Task: estimate the ωB97M-V/SMD//B3LYP-D4 result for the second transition state in the aqueous cleavage of the Sn-O bond of Sn(OH)3-OSi(OH)3 (a cluster model of a silicate of Sn) by H2O2 (keeping its O-O bond) (3 further explicit waters, etchant at 1 mol/L, a path on which the metal first binds the new group; at this point: 2 H transfers).
Answer: Sn-O Wiberg bond order (bond to the leaving group) 0.39, intrinsic atomic orbital charge on the central Sn 1.93 e and intrinsic atomic orbital charge on the leaving O -0.97 e

Task: estimate the ωB97M-V/SMD//B3LYP-D4 result for the first transition state in the aqueous cleavage of the Sn-O bond of Sn(OH)3-OGa(OH)2(H2O) (a cluster model of an oxide of In, Ga, Zn or Sn, such as IGZO or ITO) by H3PO4 (3 further explicit waters, etchant at 1 mol/L, a path on which the metal first binds the new group; at this point: Sn-O forms).
Answer: Sn-O Wiberg bond order (bond to the leaving group) 0.40, intrinsic atomic orbital charge on the central Sn 1.97 e, intrinsic atomic orbital charge on the leaving O -0.84 e and Sn-O Wiberg bond order (forming bond) 0.04

Q: What does ωB97M-V/SMD//B3LYP-D4 give for the third transition state in the aqueous cleavage of the Sn-O bond of Sn(OH)3-OSn(OH)2CH3 (a cluster model of a tin-oxo resist) by H2O2 (keeping its O-O bond) (3 further explicit waters, etchant at 1 mol/L, a path on which the metal first binds the new group; at this point: Sn-O breaks)?
A: The Sn-O Wiberg bond order (bond to the leaving group) is 0.04, the intrinsic atomic orbital charge on the central Sn is 1.92 e and the intrinsic atomic orbital charge on the leaving O is -0.87 e.

Q: What does ωB97M-V/SMD//B3LYP-D4 give for the second intermediate in the aqueous cleavage of the Sn-O bond of Sn(OH)3-OSn(OH)3 (a cluster model of SnO2) by F⁻ (4 further explicit waters, etchant at 1 mol/L, a path on which the metal first binds the new group; at this point: with the bond whole and a new group other than water on the metal)?
A: The Sn-O Wiberg bond order (bond to the leaving group) is 0.41, the intrinsic atomic orbital charge on the central Sn is 1.98 e, the intrinsic atomic orbital charge on the leaving O is -0.87 e and the Sn-F Wiberg bond order (new bond) is 0.45.

Q: What does ωB97M-V/SMD//B3LYP-D4 give for the first transition state in the aqueous cleavage of the Sn-O bond of Sn(OH)3-OSn(OH)3 (a cluster model of SnO2) by HO2⁻ (keeping its O-O bond) (3 further explicit waters, etchant at 1 mol/L, a path on which the metal first binds the new group; at this point: Sn-O forms)?
A: The Sn-O Wiberg bond order (bond to the leaving group) is 0.38, the intrinsic atomic orbital charge on the central Sn is 1.95 e, the intrinsic atomic orbital charge on the leaving O is -0.85 e and the Sn-O Wiberg bond order (forming bond) is 0.05.

Task: estimate the ωB97M-V/SMD//B3LYP-D4 result for the third intermediate in the aqueous cleavage of the Sn-O bond of Sn(OH)3-OSn(OH)3 (a cluster model of SnO2) by NH2OH (by its O) (3 further explicit waters, etchant at 1 mol/L, a path on which the metal first binds the new group; at this point: with the bond whole and a new group other than water on the metal).
Answer: Sn-O Wiberg bond order (bond to the leaving group) 0.12, intrinsic atomic orbital charge on the central Sn 1.94 e and intrinsic atomic orbital charge on the leaving O -0.69 e

Task: estimate the ωB97M-V/SMD//B3LYP-D4 result for the first intermediate in the aqueous cleavage of the Sn-O bond of Sn(OH)3-OZn(OH)(H2O)2 (a cluster model of an oxide of In, Ga, Zn or Sn, such as IGZO or ITO) by HF with H3O⁺ (3 further explicit waters, etchant at 1 mol/L, its parts already together, a path on which the metal first binds the new group; at this point: with the bond whole and a new group other than water on the metal).
Answer: Sn-O Wiberg bond order (bond to the leaving group) 0.43, intrinsic atomic orbital charge on the central Sn 1.99 e, intrinsic atomic orbital charge on the leaving O -0.95 e and Sn-F Wiberg bond order (new bond) 0.47

Task: estimate the ωB97M-V/SMD//B3LYP-D4 result for the second intermediate in the aqueous cleavage of the Sn-O bond of Sn(OH)3-OSi(OH)3 (a cluster model of a silicate of Sn) by H3PO4 (3 further explicit waters, etchant at 1 mol/L, a path on which the metal first binds the new group; at this point: with the bond whole and a new group other than water on the metal).
Answer: Sn-O Wiberg bond order (bond to the leaving group) 0.30, intrinsic atomic orbital charge on the central Sn 1.97 e and intrinsic atomic orbital charge on the leaving O -0.88 e

Task: estimate the ωB97M-V/SMD//B3LYP-D4 result for the second transition state in the aqueous cleavage of the Sn-O bond of Sn(OH)3-OSn(OH)3 (a cluster model of SnO2) by two HF (3 further explicit waters, etchant at 1 mol/L, its parts already together, a path on which the metal first binds the new group; at this point: Sn-F forms and H transfer).
Answer: Sn-O Wiberg bond order (bond to the leaving group) 0.40, intrinsic atomic orbital charge on the central Sn 2.03 e, intrinsic atomic orbital charge on the leaving O -0.85 e and Sn-F Wiberg bond order (forming bond) 0.05

Q: What does ωB97M-V/SMD//B3LYP-D4 give for the third transition state in the aqueous cleavage of the Sn-O bond of Sn(OH)3-OGa(OH)2(H2O) (a cluster model of an oxide of In, Ga, Zn or Sn, such as IGZO or ITO) by H2O2 (keeping its O-O bond) (3 further explicit waters, etchant at 1 mol/L, a path on which the metal first binds the new group; at this point: 2 H transfers)?
A: The Sn-O Wiberg bond order (bond to the leaving group) is 0.22, the intrinsic atomic orbital charge on the central Sn is 1.94 e and the intrinsic atomic orbital charge on the leaving O is -0.75 e.

Q: What does ωB97M-V/SMD//B3LYP-D4 give for the second intermediate in the aqueous cleavage of the Sn-O bond of Sn(CH3)(OH)2-OSn(OH)2CH3 (a cluster model of a tin-oxo resist) by NH3 (3 further explicit waters, etchant at 1 mol/L, a path on which the metal first binds the new group; at this point: with the bond whole and a new group other than water on the metal)?
A: The Sn-O Wiberg bond order (bond to the leaving group) is 0.43, the intrinsic atomic orbital charge on the central Sn is 1.83 e, the intrinsic atomic orbital charge on the leaving O is -0.88 e and the Sn-N Wiberg bond order (new bond) is 0.37.

Task: estimate the ωB97M-V/SMD//B3LYP-D4 result for the second intermediate in the aqueous cleavage of the Sn-O bond of Sn(OH)3-OGa(OH)2(H2O) (a cluster model of an oxide of In, Ga, Zn or Sn, such as IGZO or ITO) by HCl (3 further explicit waters, etchant at 1 mol/L, its parts already together, a path on which the metal first binds the new group; at this point: with the bond whole and a new group other than water on the metal).
Answer: Sn-O Wiberg bond order (bond to the leaving group) 0.40, intrinsic atomic orbital charge on the central Sn 1.84 e, intrinsic atomic orbital charge on the leaving O -0.84 e and Sn-Cl Wiberg bond order (new bond) 0.66

Task: estimate the ωB97M-V/SMD//B3LYP-D4 result for the transition state in the aqueous cleavage of the Sn-O bond of Sn(OH)3-OGa(OH)2(H2O) (a cluster model of an oxide of In, Ga, Zn or Sn, such as IGZO or ITO) by OH⁻ (3 further explicit waters, etchant at 1 mol/L, hydrolysis; at this point: Sn-O breaks).
Answer: Sn-O Wiberg bond order (bond to the leaving group) 0.06, intrinsic atomic orbital charge on the central Sn 1.95 e and intrinsic atomic orbital charge on the leaving O -0.90 e

Task: estimate the ωB97M-V/SMD//B3LYP-D4 result for the intermediate in the aqueous cleavage of the Sn-O bond of Sn(CH3)(OH)2-OSn(OH)2CH3 (a cluster model of a tin-oxo resist) by Cl⁻ (3 further explicit waters, etchant at 1 mol/L, a path on which the metal first binds the new group; at this point: with the bond whole and a new group other than water on the metal).
Answer: Sn-O Wiberg bond order (bond to the leaving group) 0.39, intrinsic atomic orbital charge on the central Sn 1.73 e, intrinsic atomic orbital charge on the leaving O -0.89 e and Sn-Cl Wiberg bond order (new bond) 0.55

Q: What does ωB97M-V/SMD//B3LYP-D4 give for the first intermediate in the aqueous cleavage of the Sn-O bond of Sn(OH)3-OSn(OH)3 (a cluster model of SnO2) by HF2⁻ (1 further explicit water, etchant at 1 mol/L, a path on which the metal first binds the new group; at this point: with the bond whole and a new group other than water on the metal)?
A: The Sn-O Wiberg bond order (bond to the leaving group) is 0.48, the intrinsic atomic orbital charge on the central Sn is 2.00 e, the intrinsic atomic orbital charge on the leaving O is -0.98 e and the Sn-F Wiberg bond order (new bond) is 0.45.

Task: estimate the ωB97M-V/SMD//B3LYP-D4 result for the first transition state in the aqueous cleavage of the Sn-O bond of Sn(OH)3-OIn(OH)2(H2O) (a cluster model of an oxide of In, Ga, Zn or Sn, such as IGZO or ITO) by H2O2 (keeping its O-O bond) (3 further explicit waters, etchant at 1 mol/L, a path on which the metal first binds the new group; at this point: Sn-O forms).
Answer: Sn-O Wiberg bond order (bond to the leaving group) 0.45, intrinsic atomic orbital charge on the central Sn 1.97 e, intrinsic atomic orbital charge on the leaving O -0.87 e and Sn-O Wiberg bond order (forming bond) 0.04

Q: What does ωB97M-V/SMD//B3LYP-D4 give for the third intermediate in the aqueous cleavage of the Sn-O bond of Sn(CH3)(OH)2-OSn(OH)2CH3 (a cluster model of a tin-oxo resist) by HF2⁻ (3 further explicit waters, etchant at 1 mol/L, a path on which the metal first binds the new group; at this point: with the bond whole and a new group other than water on the metal)?
A: The Sn-O Wiberg bond order (bond to the leaving group) is 0.57, the intrinsic atomic orbital charge on the central Sn is 1.91 e and the intrinsic atomic orbital charge on the leaving O is -0.88 e.

Q: What does ωB97M-V/SMD//B3LYP-D4 give for the third transition state in the aqueous cleavage of the Sn-O bond of Sn(CH3)(OH)2-OSn(OH)2CH3 (a cluster model of a tin-oxo resist) by NH3 (3 further explicit waters, etchant at 1 mol/L, a path on which the metal first binds the new group; at this point: Sn-O breaks)?
A: The Sn-O Wiberg bond order (bond to the leaving group) is 0.09, the intrinsic atomic orbital charge on the central Sn is 1.82 e and the intrinsic atomic orbital charge on the leaving O is -0.87 e.

Q: What does ωB97M-V/SMD//B3LYP-D4 give for the second transition state for Sn–O bond cleavage by aqueous F⁻ in the SnO₂ cluster model Sn(OH)₂F-OSn(OH)₃ (3 further explicit waters, etchant at 1 mol/L, a path on which the metal first binds the new group; at this point: Sn-O breaks)?
A: The Sn-O Wiberg bond order (bond to the leaving group) is 0.05, the intrinsic atomic orbital charge on the central Sn is 2.03 e and the intrinsic atomic orbital charge on the leaving O is -0.90 e.

Task: estimate the ωB97M-V/SMD//B3LYP-D4 result for the first intermediate in the aqueous cleavage of the Sn-O bond of Sn(OH)3-OSn(OH)2CH3 (a cluster model of a tin-oxo resist) by H2O2 (keeping its O-O bond) (3 further explicit waters, etchant at 1 mol/L, a path on which the metal first binds the new group; at this point: with the bond whole and a new group other than water on the metal).
Answer: Sn-O Wiberg bond order (bond to the leaving group) 0.35, intrinsic atomic orbital charge on the central Sn 1.93 e and intrinsic atomic orbital charge on the leaving O -0.84 e